Simulation summary

1. Zr5Sn3S [P63/mcm], neutral Zr vacancy (17-fold site), 36-atom cell: DFT-HSE06 electronic DOS in a window of about ±0.4 eV centered on the Fermi energy 0.378 states/eV per atom